crystal & theory & remark & result \\
\hline
film of Cmcm InBr(110) on R-3c Al2O3(01-12) & r²SCAN+rVV10 & - & separation work 0.621 J/m2; minimum distance across the interface d_min 2.39 angstrom; interfacial dipole 0.665 eV \\
film of Fm-3m MgO(100) on Pm-3m SrZrO3(100) & r²SCAN+rVV10 & - & separation work 1.93 J/m2; minimum distance across the interface d_min 2.21 angstrom; interfacial dipole 0.471 eV \\
film of Fd-3m MgAl2O4(110) on F-43m BAs(110) & r²SCAN+rVV10 & - & separation work 1.58 J/m2; minimum distance across the interface d_min 1.43 angstrom; interfacial dipole -1.66 eV \\
film of F-43m SiC(110) on P63/mmc BaAgSb(11-20) & r²SCAN+rVV10 & - & separation work 1.34 J/m2; minimum distance across the interface d_min 2.19 angstrom; interfacial dipole 1.95 eV \\
Pnma LaCrO3(100) on Pnma CaSnO3(100) & r²SCAN+rVV10 & - & separation work 3.40 J/m2; minimum distance across the interface d_min 2.00 angstrom; interfacial dipole -0.463 eV \\
Pnma SnS(100) on P63mc BeO(10-10) & r²SCAN+rVV10 & - & separation work 0.432 J/m2; minimum distance across the interface d_min 2.86 angstrom; interfacial dipole 0.344 eV \\
interface between Ru(0001) and ZnO(10−10) & r²SCAN+rVV10 & this method failed a lab check: a work of adhesion's change between two substrates & ideal work of separation (W_sep) 1.95 J/m2; min(W_sep, 2γ_metal) 1.95 J/m2; angle of contact 114 ° \\
film of I4/mmm SnF4(001) on P42/mnm MgF2(100) & r²SCAN+rVV10 & - & separation work 0.615 J/m2; minimum distance across the interface d_min 1.91 angstrom; interfacial dipole 1.52 eV \\
Pnma Ni2Si(001) on Fm-3m Na2Te(111), fit 3 & r²SCAN+rVV10 & this method failed a lab check: work of separation & separation work 0.645 J/m2 \\
film of C2/m Nb6C5(021) on Fm-3m RbF(100) & r²SCAN+rVV10 & this method failed a lab check: work of separation & separation work 0.893 J/m2 \\
Pm-3m NiAl(110) on Fm-3m Co2MnSi(110) & r²SCAN+rVV10 & - & separation work 4.36 J/m2; minimum distance across the interface d_min 2.44 angstrom; V_CPD 0.0319 eV \\
film of P6/mmm ThNi2(10-11) on Pm-3m Sr3BiN(100) & r²SCAN+rVV10 & this method failed a lab check: work of separation & separation work 1.32 J/m2 \\